A surface Hf atom (bonded to 6 O, and to Cl of the adsorbate; 3.2 Å below the adsorbate-free surface's top heavy atom; one of 2 alike) beside reacted WCl6 (split into Cl5W (on Hf and O) and Cl (on Hf)) on amorphous HfO2 with 6.7 OH per nm² (coverage 0.84 per nm²) was studied in PBEsol ΔSCF on r2SCAN+rVV10 geometries (remark: its lab check passed, but had no case like this; one small patch, and a learned potential made the glass; other products may be lower; less sure for a transition metal in a compound), where its core-level Hf 4f7/2 binding-energy shift (relative to the substrate's own line) equals 0.63 eV.